First-principles data

- CdSnZn$_{2}$Te$_{4}$ [C2/m, no. 12]: DFT (r2SCAN) shortest distance from Sn to its first shell of neighbours 3.087 Å, longest distance from Sn to its first shell of neighbours 3.096 Å
- Si$_{6}$GeCSn$_{4}$ [C2, no. 5]: DFT (r2SCAN) shortest distance from Sn to its first shell of neighbours 2.280 Å, longest distance from Sn to its first shell of neighbours 2.620 Å
- MgSn5 [P-62m]: DFT (PBEsol) (remark: doubtful: the k-mesh, or the interpolation on it, may be too coarse) shortest distance from Sn to its first shell of neighbours 3.211 Å
- Cd$_{2}$Sn$_{2}$AsSb$_{3}$ [C2, no. 5]: DFT (r2SCAN) shortest distance from Sn to its first shell of neighbours 2.655 Å, longest distance from Sn to its first shell of neighbours 2.840 Å
- HfSn2PtS8 [C2/m]: hybrid DFT (HSE06) shortest distance from Sn to its first shell of neighbours 2.550 Å, longest distance from Sn to its first shell of neighbours 2.585 Å
- Si$_{4}$GeSn$_{3}$ [Cm, no. 8]: DFT (r2SCAN) shortest distance from Sn to its first shell of neighbours 2.578 Å, longest distance from Sn to its first shell of neighbours 2.728 Å
- tin(II) bromide (SnBr$_{2}$) [C2/m, no. 12]: r2SCAN+rVV10 shortest distance from Sn to its first shell of neighbours 2.799 Å, longest distance from Sn to its first shell of neighbours 3.043 Å